First-principles data

Formula, Theory, Remark, Hopping rate per path in the second easiest direction at 25 °C [s⁻¹], Hopping rate per path in the second easiest direction at 100 °C [s⁻¹], Hopping rate per path in the second easiest direction at 250 °C [s⁻¹], Hopping rate per path in the second easiest direction at 400 °C [s⁻¹]
Ru monomer on Co(10-10), transition-state theory on RPBE, the same calculation in r2SCAN+rVV10 missed its lab check on barriers, 5e-07, 0.0027, 48, 11000
single As adatom on clean InAs(110), transition-state theory on r²SCAN+rVV10, this method missed its lab check on barriers; a lower route may have been missed, 1e-05, 0.036, 390, 68000
a single Ru adatom on W(211), transition-state theory on r²SCAN+rVV10 with PBEsol's prefactor, this method missed its lab check on barriers; the program warned about an electronic state; the slab's magnetism may be an artefact, 3.9e-19, 5.6e-13, 5.7e-06, 0.044
single Rh adatom on clean InP(110), transition-state theory on PBEsol with r²SCAN+rVV10's prefactor, "the same calculation in r2SCAN+rVV10 missed its lab check on barriers; it lies within the top layers, so is no ordinary adatom", 4.8e-19, 6.8e-13, 7.1e-06, 0.055
single F adatom on clean AlN(10-10), transition-state theory on PBEsol with r²SCAN+rVV10's prefactor, the same calculation in r2SCAN+rVV10 missed its lab check on barriers, 5.3e-35, 2e-25, 1.7e-14, 2e-08
single F adatom on clean GaN(10-10), transition-state theory on rev-vdW-DF2, "the same calculation in r2SCAN+rVV10 missed its lab check on barriers; the prefactor is assumed, and may be tenfold off", 5.3e-24, 1.2e-16, 3e-08, 0.0015
single Ru adatom on 3% biaxially tensile-strained Cu(110), transition-state theory on PBEsol with r²SCAN+rVV10's prefactor, "not checked against measurements; the adatom is metastable, as it's lower once it enters or rearranges the surface", 1.3e-19, 2.6e-13, 4.1e-06, 0.039
"a single Au adatom on Si(100)-(2×1), with one H on each dimer atom", transition-state theory on HSE06//r²SCAN+rVV10, "the same calculation in r2SCAN+rVV10 missed its lab check on barriers; it has partly or wholly broken a bond of the surface; the prefactor is assumed, and may be tenfold off", 1.7e-08, 0.00029, 21, 11000